{"formula": "C15 ScAl2", "sg": "Fd-3m, #227", "xc": "rev-vdW-DF2", "E_f [eV per atom]": -0.50, "observed": "formation enthalpy = -141.6 kJ/mol (reaction calorimetry)"}
{"formula": "GaAs (F-43m) with Be on 6.25% of the Ga sites (1.4×10²¹ cm⁻³)", "case": "periodic array of neutral dopants, at the undoped r2SCAN lattice, no spin-orbit coupling", "xc": "LAK on r2SCAN geometries", "remark": "the same calculation in HSE06 missed its lab check", "doping-induced increase in optical bandgap [eV]": 0.666, "optical effective mass of holes m*_opt [mₑ]": 0.460, "intraband plasma frequency [eV]": 2.03}
{"formula": "gas-phase silyl group transfer between BCl3 and Si2Cl6 producing BCl2SiCl3 and SiCl4", "xc": "ωB97X-D3(BJ)", "reacting B-Cl bond length in reactant 1 [angstrom]": 1.74, "Mayer's bond order for the reacting boron-chlorine bond in the first-listed reactant": 1.33, "Hirshfeld partial charge on the B atom of the first reactant [e]": 0.16, "Si–Si distance of the second reactant's reacting bond [angstrom]": 2.31, "Si–Si Mayer BO (reacting bond of reactant 2)": 0.90, "reaction-site Si charge in the second reactant from Hirshfeld population analysis [e]": 0.24}
{"formula": "hydroxylated MgO(111), with 13.1 bridging OH per nm², after replacing 1.1 OH per nm² by Cl", "case": "reaction OH(surface) + HCl(g) → Cl(surface) + H2O(g), 0.92 nm² cell", "xc": "HSE06//r2SCAN+rVV10", "remark": "not checked against measurements", "avg. reaction energy, zero to current coverage [eV]": -0.41}
{"formula": "4-atom Pt cluster on the bare TiN(100) surface", "case": "lowest form found, unreacted with the surface", "xc": "PBEsol", "remark": "the same calculation in r2SCAN+rVV10 missed its lab check; a larger cell may hold a lower, longer shape; the program warned about an electronic state", "average binding energy per atom of the supported cluster, free-atom reference (positive = bound) [eV]": 5.28}
{"formula": "SiO* → O* + Si* on Al/Ni-terminated NiAl(110)", "xc": "rev-vdW-DF2", "remark": "this method missed its lab check", "forward activation barrier from the adsorbed reactant [eV]": 0.55, "transition-state energy referenced to the vapor-phase reactant [eV]": -1.69}
{"formula": "gas-phase dissociation SnCl2(thf) → SnCl2 + THF", "case": "thf: tetrahydrofuran", "xc": "B2GP-PLYP-D3(BJ)//ωB97X-D3(BJ)", "remark": "not checked against measurements", "ΔE_diss(0 K) [eV]": 0.93}
{"formula": "amorphous Ga-Zn oxide (Ga:Zn = 1:1)", "case": "O atom (bonded to 1 Ga and 2 Zn; 2.51 Å from the defect) at interstitial H (charge +1; as a hydroxyl; nearest metals Zn at 2.3 Å, Zn at 2.4 Å, Zn at 2.5 Å, Zn at 2.8 Å and Zn at 3.2 Å)", "xc": "HSE06 on r2SCAN geometries", "remark": "such values missed their lab check; a learned potential made the glass; the sign means little, as η is near 1", "electric quadrupole coupling constant C_Q of the O-17 nucleus [MHz]": -4.49}
{"formula": "amorphous InGaZnO4", "case": "O atom (of a hydroxyl; neighbours Ga at 1.98 Å (which has 5 O), In at 2.21 Å (5 O), In at 2.54 Å (6 O); H at 0.975 Å; 0.98 Å from the defect) at interstitial H (charge +1; as a hydroxyl; nearest metals Ga at 2.5 Å, In at 2.7 Å, In at 2.8 Å, Ga at 3.1 Å and In at 3.1 Å)", "xc": "r2SCAN with half a core hole", "remark": "such values missed their lab check; a learned potential made the glass", "O K-edge onset energy relative to that of the same atom in the defect-free cell [eV]": 2.08, "centre-of-gravity shift of the O K-edge absorption spectrum with respect to the same atom in the defect-free cell [eV]": 1.16}
{"formula": "a-InGaZnO (In:Ga:Zn = 1:3:2)", "case": "O atom (bonded to 2 Ga and 1 Zn at 1.82 to 1.94 Å), defect-free, quenched sample 1", "xc": "r2SCAN", "remark": "such values missed their lab check; a learned potential made the glass", "electric quadrupole coupling constant C_Q of the O-17 nucleus [MHz]": 4.38, "EFG tensor asymmetry": 0.11}
{"formula": "bare W(110)", "case": "bis(ethylbenzene)molybdenum adsorbed on a full inhibitor layer of acetylacetone (enol) (bound by Hacac → C5H7O2* + ½ H2; 2.7 per nm²), less one molecule per cell,, 1.48 nm² cell, gas at 10 Pa", "xc": "transition-state theory on r2SCAN+rVV10", "remark": "not checked against measurements; with estimated vibrations", "log10 of the equilibrium fractional coverage by the intact molecule at 250 °C, ignoring reactions": -3.2}
{"formula": "PtSi", "sg": "Pnma", "case": "slip by [001] on (010), between atomic planes 1.80 Å apart, axes b < a < c", "xc": "r2SCAN", "remark": "not checked against measurements", "γ_us (normal relaxation only) [mJ/m²]": 1620, "fractional slip displacement at the energy maximum, relaxed only along the plane normal": 0.25, "τ_max (relaxed only along the normal) [GPa]": 18.84}
{"formula": "gaseous Ga(OH2)", "case": "name: aquagallium", "xc": "ωB97M-V//ωB97X-D3(BJ)", "Ga 4p character of the added electron's orbital in the dissociated anion [%]": 99, "rms radius of the added electron's orbital after fragmentation of the anion [angstrom]": 2.5}
{"formula": "hydroxylated α-Al2O3(0001), with 15.3 bridging OH per nm²", "case": "Br atom (bonded to 3 F, and to O of the surface) of intact adsorbed BrF3, coverage 0.73 per nm²", "xc": "r2SCAN ΔSCF on r2SCAN+rVV10 geometries", "remark": "not checked against measurements", "Br 3d5/2 binding-energy shift excluding final-state relaxation, relative to Br coordinated to 3 F in gaseous BrF3 [eV]": -1.75}
{"formula": "amorphous In-Ga-Zn oxide (In:Ga:Zn = 2:1:2)", "case": "O atom (bonded to 1 In, 2 Ga and 1 Zn; 3.33 Å from the defect) at an O vacancy holding one H (charge -1; as H on metal; the missing O was bonded to 2 In, 1 Ga and 1 Zn; nearest metals Zn at 1.9 Å, In at 2.0 Å, In at 2.5 Å, Ga at 2.6 Å and Zn at 3.2 Å)", "xc": "r2SCAN", "remark": "not checked against measurements; a learned potential made the glass; metals trap two of the electrons, and in HSE06 such forms are almost never as stable as charge +1; without the cell's charged background, about 0.2 eV higher per unit of positive charge; with the core hole its sign may differ", "O 1s binding energy shift in the initial-state approximation, relative to the O mean in the pristine film [eV]": 0.09, "change in the atom's initial-state O 1s binding energy on introducing the defect [eV]": -0.10}
{"formula": "wurtzite GaN with Zn on 12.5% of the cation sites and Ti on 12.5% of the cation sites", "case": "stress-free, one quasi-random Ga36Zn6Ti6N48 cell", "xc": "r2SCAN+rVV10", "remark": "not checked against measurements", "longitudinal sound velocity v_33^D [km s⁻¹]": 7.65}